First-principles data

At the vdW-DF2 level, a neutral Hg vacancy in BaHg (Pm-3m, cubic) (32-atom cell) shows a density of states within about 0.4 eV of the Fermi level of 0.732 states/eV per atom.